Calculated properties

P21/c ZrO2 with 6.25% of the cations replaced by Sn, in-plane cell vectors of the polar phase's (001) plane scaled by -2% biaxial strain, own orientation of lowest energy, one special quasi-random Zr30Sn2O64 cell; r²SCAN (remark: not checked against measurements); relative energy with respect to the ferroelectric Pca2_1 film -39.0 meV per formula unit
Sn-doped antipolar orthorhombic Pbca Hf0.5Zr0.5O2 with 6.25% of the cation sites occupied by Sn, in-plane cell vectors of the polar phase's (001) plane scaled by +2% biaxial strain, own orientation of lowest energy, one special quasi-random Hf15Zr15Sn2O64 cell; HSE06 on r2SCAN+rVV10 geometries (remark: not checked against measurements); relative energy with respect to the ferroelectric Pca2_1 film -0.7 meV per formula unit